compound; symmetry; functional; result
orthorhombic KAuSe; Cmcm, no. 63; r2SCAN+rVV10; "main component Vzz of the EFG tensor at K -2.26 ×10²¹ V/m²; asymmetry parameter η of the K EFG tensor 0.70; absolute value of the nuclear quadrupole coupling constant of potassium 3.29 MHz; highest pure quadrupole resonance frequency of potassium 1.78 MHz; main component Vzz of the EFG tensor at Se -27.2 ×10²¹ V/m²; asymmetry parameter η of the Se EFG tensor 0.00"
Sc4Pd2Zn; R-3m; DFT (r2SCAN); "main component Vzz of the EFG tensor at Pd 1.00 ×10²¹ V/m²; asymmetry parameter η of the Pd EFG tensor 0.00; absolute value of the nuclear quadrupole coupling constant of palladium 16.0 MHz; highest pure quadrupole resonance frequency of palladium 4.81 MHz; main component Vzz of the EFG tensor at Zn -0.20 ×10²¹ V/m²; asymmetry parameter η of the Zn EFG tensor 0.00"
orthorhombic LaAgGa; Imm2, no. 44; DFT (r2SCAN); "main component Vzz of the EFG tensor at Ag 16.9 ×10²¹ V/m²; asymmetry parameter η of the Ag EFG tensor 0.12; main component Vzz of the EFG tensor at Ga 3.60 ×10²¹ V/m²; asymmetry parameter η of the Ga EFG tensor 0.25; absolute value of the nuclear quadrupole coupling constant of gallium 14.9 MHz; highest pure quadrupole resonance frequency of gallium 7.52 MHz"
W2OF8; P2/c; r2SCAN+U+rVV10; "main component Vzz of the EFG tensor at O 2.26 ×10²¹ V/m²; asymmetry parameter η of the O EFG tensor 0.77; absolute value of the nuclear quadrupole coupling constant of oxygen 1.40 MHz; highest pure quadrupole resonance frequency of oxygen 0.385 MHz"
trigonal SrMgAg2Sn2; P-3m1, no. 164; DFT (r2SCAN); "main component Vzz of the EFG tensor at Sr -0.10 ×10²¹ V/m²; asymmetry parameter η of the Sr EFG tensor 0.00; absolute value of the nuclear quadrupole coupling constant of strontium 0.724 MHz; highest pure quadrupole resonance frequency of strontium 0.121 MHz; main component Vzz of the EFG tensor at Mg 0.33 ×10²¹ V/m²; asymmetry parameter η of the Mg EFG tensor 0.00"
rhombohedral PbZnF6; R-3, no. 148; DFT (r2SCAN); "main component Vzz of the EFG tensor at F 15.5 ×10²¹ V/m²; asymmetry parameter η of the F EFG tensor 0.24"
A15 V3Ir; -; DFT (r2SCAN); "main component Vzz of the EFG tensor at V 0.75 ×10²¹ V/m²; asymmetry parameter η of the V EFG tensor 0.00; absolute value of the nuclear quadrupole coupling constant of vanadium 0.944 MHz; highest pure quadrupole resonance frequency of vanadium 0.202 MHz; main component Vzz of the EFG tensor at Ir 0.00 ×10²¹ V/m²"
TiNb2Zn; P4mm; DFT (r2SCAN); "main component Vzz of the EFG tensor at Ti 0.93 ×10²¹ V/m²; asymmetry parameter η of the Ti EFG tensor 0.00; absolute value of the nuclear quadrupole coupling constant of titanium 5.57 MHz; highest pure quadrupole resonance frequency of titanium 1.19 MHz; main component Vzz of the EFG tensor at Zn -3.41 ×10²¹ V/m²; asymmetry parameter η of the Zn EFG tensor 0.00"
orthorhombic BaRhSi2; Cmcm, no. 63; DFT (r2SCAN); "main component Vzz of the EFG tensor at Ba -13.0 ×10²¹ V/m²; asymmetry parameter η of the Ba EFG tensor 0.62; absolute value of the nuclear quadrupole coupling constant of barium 74.0 MHz; highest pure quadrupole resonance frequency of barium 39.3 MHz; main component Vzz of the EFG tensor at Rh 6.04 ×10²¹ V/m²; asymmetry parameter η of the Rh EFG tensor 0.64"
tetragonal Rb2NpBr2Cl4; I4/mmm, no. 139; r2SCAN+U; "main component Vzz of the EFG tensor at Rb 0.53 ×10²¹ V/m²; asymmetry parameter η of the Rb EFG tensor 0.00; absolute value of the nuclear quadrupole coupling constant of rubidium 1.70 MHz; highest pure quadrupole resonance frequency of rubidium 0.851 MHz; main component Vzz of the EFG tensor at Br 6.90 ×10²¹ V/m²; asymmetry parameter η of the Br EFG tensor 0.00"
tetragonal CaMg30ZnO32; P4/mmm, no. 123; DFT (r2SCAN); "main component Vzz of the EFG tensor at Ca 0.059 ×10²¹ V/m²; asymmetry parameter η of the Ca EFG tensor 0.00; absolute value of the nuclear quadrupole coupling constant of calcium 0.058 MHz; highest pure quadrupole resonance frequency of calcium 0.012 MHz; main component Vzz of the EFG tensor at Zn 0.94 ×10²¹ V/m²; asymmetry parameter η of the Zn EFG tensor 0.00"
tetragonal ScNiAlN; P4/nmm, no. 129; DFT (r2SCAN); "main component Vzz of the EFG tensor at N -1.37 ×10²¹ V/m²; asymmetry parameter η of the N EFG tensor 0.00; absolute value of the nuclear quadrupole coupling constant of nitrogen 0.677 MHz; highest pure quadrupole resonance frequency of nitrogen 0.508 MHz"
BaIrCuGa; R3m; DFT (r2SCAN); "main component Vzz of the EFG tensor at Ba -17.4 ×10²¹ V/m²; asymmetry parameter η of the Ba EFG tensor 0.00; absolute value of the nuclear quadrupole coupling constant of barium 99.4 MHz; highest pure quadrupole resonance frequency of barium 49.7 MHz; main component Vzz of the EFG tensor at Cu 6.99 ×10²¹ V/m²; asymmetry parameter η of the Cu EFG tensor 0.00"
orthorhombic CaPd2As; Pnma, no. 62; DFT (r2SCAN); "main component Vzz of the EFG tensor at Ca 1.18 ×10²¹ V/m²; asymmetry parameter η of the Ca EFG tensor 0.61; absolute value of the nuclear quadrupole coupling constant of calcium 1.17 MHz; highest pure quadrupole resonance frequency of calcium 0.240 MHz; main component Vzz of the EFG tensor at As 7.34 ×10²¹ V/m²; asymmetry parameter η of the As EFG tensor 0.99"
RbPbGaSe3; Cmcm; r2SCAN+rVV10; "main component Vzz of the EFG tensor at Rb 0.77 ×10²¹ V/m²; asymmetry parameter η of the Rb EFG tensor 0.82; absolute value of the nuclear quadrupole coupling constant of rubidium 2.48 MHz; highest pure quadrupole resonance frequency of rubidium 1.37 MHz; main component Vzz of the EFG tensor at Pb 12.8 ×10²¹ V/m²; asymmetry parameter η of the Pb EFG tensor 0.08"
monoclinic Sr2YbAmO6; P21/c, no. 14; DFT (r2SCAN); "main component Vzz of the EFG tensor at Sr -5.09 ×10²¹ V/m²; asymmetry parameter η of the Sr EFG tensor 0.14; absolute value of the nuclear quadrupole coupling constant of strontium 37.5 MHz; highest pure quadrupole resonance frequency of strontium 6.25 MHz"
triclinic Au5AlSn4; P-1, no. 2; DFT (r2SCAN); "main component Vzz of the EFG tensor at Al -2.92 ×10²¹ V/m²; asymmetry parameter η of the Al EFG tensor 0.74; absolute value of the nuclear quadrupole coupling constant of aluminum 10.3 MHz; highest pure quadrupole resonance frequency of aluminum 2.85 MHz"
triclinic Ti2Nb3Pd; P-1, no. 2; DFT (r2SCAN); "main component Vzz of the EFG tensor at Pd 2.31 ×10²¹ V/m²; asymmetry parameter η of the Pd EFG tensor 0.71; absolute value of the nuclear quadrupole coupling constant of palladium 36.8 MHz; highest pure quadrupole resonance frequency of palladium 10.2 MHz"
Ti4InC2Te; P-6m2; DFT (r2SCAN); "main component Vzz of the EFG tensor at In -25.3 ×10²¹ V/m²; asymmetry parameter η of the In EFG tensor 0.00; absolute value of the nuclear quadrupole coupling constant of indium 473 MHz; highest pure quadrupole resonance frequency of indium 78.9 MHz; main component Vzz of the EFG tensor at C 0.20 ×10²¹ V/m²; asymmetry parameter η of the C EFG tensor 0.00"
hexagonal CeNiBiH2; P63/mmc, no. 194; DFT (r2SCAN); "main component Vzz of the EFG tensor at Ni 1.87 ×10²¹ V/m²; asymmetry parameter η of the Ni EFG tensor 0.02; absolute value of the nuclear quadrupole coupling constant of nickel 7.33 MHz; highest pure quadrupole resonance frequency of nickel 3.67 MHz; main component Vzz of the EFG tensor at Bi 21.6 ×10²¹ V/m²; asymmetry parameter η of the Bi EFG tensor 0.01"
hexagonal Ta3SnB2; P63/mmc, no. 194; DFT (r2SCAN); "main component Vzz of the EFG tensor at Sn -24.0 ×10²¹ V/m²; asymmetry parameter η of the Sn EFG tensor 0.00; main component Vzz of the EFG tensor at B 0.13 ×10²¹ V/m²; asymmetry parameter η of the B EFG tensor 0.00; absolute value of the nuclear quadrupole coupling constant of boron 0.132 MHz; highest pure quadrupole resonance frequency of boron 0.066 MHz"
Fr2SiSe4; C2/m; r2SCAN+rVV10; "main component Vzz of the EFG tensor at Si -3.32 ×10²¹ V/m²; asymmetry parameter η of the Si EFG tensor 0.27"
YTaO4; P21/c; DFT (r2SCAN); "main component Vzz of the EFG tensor at Y 14.5 ×10²¹ V/m²; asymmetry parameter η of the Y EFG tensor 0.33; main component Vzz of the EFG tensor at Ta -32.4 ×10²¹ V/m²; asymmetry parameter η of the Ta EFG tensor 0.31; absolute value of the nuclear quadrupole coupling constant of tantalum 2483 MHz; highest pure quadrupole resonance frequency of tantalum 527 MHz"
CrO(AsO4); P21/c; r2SCAN+U+rVV10; "main component Vzz of the EFG tensor at Cr 7.43 ×10²¹ V/m²; asymmetry parameter η of the Cr EFG tensor 0.18; absolute value of the nuclear quadrupole coupling constant of chromium 27.0 MHz; highest pure quadrupole resonance frequency of chromium 13.5 MHz; main component Vzz of the EFG tensor at As -4.19 ×10²¹ V/m²; asymmetry parameter η of the As EFG tensor 0.54"